Calculated properties

HfTi2InB [P4/mmm] was studied in r2SCAN, where its per-atom electron population of the occupied Hf(5d) states equals 3.1, its Hf 5d-band center vs. EF (occupied states) equals -2.38 eV, its per-atom electron population of the occupied Ti(3d) states equals 2.8, its Ti 3d-band center vs. EF (occupied states) equals -1.73 eV, its per-atom electron population of the occupied In(5s) states equals 1.2 and its In 5s-band center vs. EF (occupied states) equals -6.15 eV.
Within r2SCAN, Th5Sn3 [P63/mcm] is found to have a per-atom electron population of the occupied Sn(5p) states of 2.7 and a Sn 5p-band center vs. EF (occupied states) of -2.06 eV.
KPb2SbCl8 [P2/m] was studied in r2SCAN+rVV10, where its per-atom electron population of the occupied K(3p) states equals 6.0, its potassium 3p band centre (filled states only, valence band top at zero) equals -12.23 eV, its per-atom electron population of the occupied Pb(6s) states equals 2.0, its lead 6s band centre (filled states only, valence band top at zero) equals -6.63 eV, its per-atom electron population of the occupied Pb(6p) states equals 1.2 and its per-atom electron population of the occupied Sb(5s) states equals 1.9.
Zr2PdGa8 [P4/mmm] was studied in r2SCAN, where its per-atom electron population of the occupied Zr(4d) states equals 3.3, its Zr 4d-band center vs. EF (occupied states) equals -2.99 eV, its per-atom electron population of the occupied Pd(4d) states equals 9.2, its Pd 4d-band center vs. EF (occupied states) equals -4.80 eV, its per-atom electron population of the occupied Ga(4s) states equals 1.1 and its Ga 4s-band center vs. EF (occupied states) equals -6.98 eV.
Ca3Sb2F [Pnma] was studied in r2SCAN+rVV10, where its per-atom electron population of the occupied Sb(5s) states equals 1.8, its Sb 5s-band center vs. EF (occupied states) equals -8.57 eV, its per-atom electron population of the occupied Sb(5p) states equals 4.7, its Sb 5p-band center vs. EF (occupied states) equals -1.59 eV, its per-atom electron population of the occupied F(2p) states equals 5.8 and its F 2p-band center vs. EF (occupied states) equals -6.75 eV.
NiGeS3 [Amm2] was studied in r2SCAN+rVV10, where its per-atom electron population of the occupied Ni(3d) states equals 8.7, its nickel 3d band centre (filled states only, valence band top at zero) equals -1.27 eV, its per-atom electron population of the occupied Ge(4s) states equals 1.2, its germanium 4s band centre (filled states only, valence band top at zero) equals -10.56 eV, its per-atom electron population of the occupied Ge(4p) states equals 2.2 and its per-atom electron population of the occupied S(3p) states equals 4.5.
Within r2SCAN, ScZr3N [P21/c] is found to have a per-atom electron population of the occupied Sc(3d) states of 1.7, a Sc 3d-band center vs. EF (occupied states) of -0.85 eV, a per-atom electron population of the occupied Zr(4d) states of 2.9, a Zr 4d-band center vs. EF (occupied states) of -1.58 eV, a per-atom electron population of the occupied N(2p) states of 4.1 and a N 2p-band center vs. EF (occupied states) of -4.74 eV.
Within r2SCAN, CsNa2Ca2F7 [I4/mmm] is found to have a per-atom electron population of the occupied Cs(5p) states of 5.9, a cesium 5p band centre (filled states only, valence band top at zero) of -4.65 eV, a per-atom electron population of the occupied F(2p) states of 5.8 and a fluorine 2p band centre (filled states only, valence band top at zero) of -0.85 eV.
La3Ge3Si [Imm2] was studied in r2SCAN, where its per-atom electron population of the occupied La(5d) states equals 2.2, its La 5d-band center vs. EF (occupied states) equals -2.00 eV, its per-atom electron population of the occupied La(4f) states equals 0.1, its La 4f-band center vs. EF (occupied states) equals -1.59 eV, its per-atom electron population of the occupied Ge(4s) states equals 1.3 and its Ge 4s-band center vs. EF (occupied states) equals -8.68 eV.
Within r2SCAN, Sc4NTe3 [Cmmm] is found to have a per-atom electron population of the occupied Sc(3d) states of 1.8, a Sc 3d-band center vs. EF (occupied states) of -2.62 eV, a per-atom electron population of the occupied N(2p) states of 4.3, a N 2p-band center vs. EF (occupied states) of -4.24 eV, a per-atom electron population of the occupied Te(5s) states of 1.7 and a Te 5s-band center vs. EF (occupied states) of -12.27 eV.
Fr5Pt3N3 [P-62m] was studied in r2SCAN+rVV10, where its per-atom electron population of the occupied Pt(5d) states equals 8.5, its Pt 5d-band center vs. EF (occupied states) equals -3.77 eV, its per-atom electron population of the occupied N(2p) states equals 4.3 and its N 2p-band center vs. EF (occupied states) equals -4.44 eV.
Within r2SCAN, W3MoAl [C2/m] is found to have a per-atom electron population of the occupied W(5d) states of 5.0, a W 5d-band center vs. EF (occupied states) of -2.71 eV, a per-atom electron population of the occupied Mo(4d) states of 5.3, a Mo 4d-band center vs. EF (occupied states) of -2.62 eV, a per-atom electron population of the occupied Al(3p) states of 2.4 and an Al 3p-band center vs. EF (occupied states) of -3.41 eV.
Pt2AuIn2 [P4/mbm] was studied in r2SCAN, where its per-atom electron population of the occupied Pt(5d) states equals 9.1, its Pt 5d-band center vs. EF (occupied states) equals -3.27 eV, its per-atom electron population of the occupied Au(5d) states equals 9.7, its Au 5d-band center vs. EF (occupied states) equals -4.03 eV, its per-atom electron population of the occupied In(5s) states equals 1.1 and its In 5s-band center vs. EF (occupied states) equals -6.36 eV.
InAs2Se6 [C2/c] was studied in r2SCAN+rVV10, where its per-atom electron population of the occupied In(5s) states equals 1.0, its In 5s-band center vs. EF (occupied states) equals -6.24 eV, its per-atom electron population of the occupied In(5p) states equals 1.6, its per-atom electron population of the occupied As(4s) states equals 1.8, its As 4s-band center vs. EF (occupied states) equals -10.69 eV and its per-atom electron population of the occupied As(4p) states equals 2.8.
Ca2Ni3CuP4 [P-4m2] was studied in r2SCAN, where its per-atom electron population of the occupied Ni(3d) states equals 8.9, its Ni 3d-band center vs. EF (occupied states) equals -2.42 eV, its per-atom electron population of the occupied Cu(3d) states equals 9.7, its Cu 3d-band center vs. EF (occupied states) equals -3.53 eV, its per-atom electron population of the occupied P(3p) states equals 4.1 and its P 3p-band center vs. EF (occupied states) equals -4.22 eV.
Within r2SCAN, Hf7TiO16 [P1] is found to have a per-atom electron population of the occupied Hf(5d) states of 1.6, a hafnium 5d band centre (filled states only, valence band top at zero) of -3.47 eV, a per-atom electron population of the occupied Ti(3d) states of 1.9, a titanium 3d band centre (filled states only, valence band top at zero) of -3.01 eV, a per-atom electron population of the occupied O(2p) states of 4.9 and an oxygen 2p band centre (filled states only, valence band top at zero) of -2.43 eV.